Calculated properties

[r2SCAN meta-GGA] InAl3P4 in P-43m, Cr on In's site, an ordered alloy: shortest Cr–P separation, defect charge -2 = 2.43 Å, off-center distance of the Cr dopant, charge state -2 = 0.00 Å